[GGA-PBE] Ti2CGe MAX phase: density of states within about 0.2 eV of the Fermi level = 0.422 states/eV per atom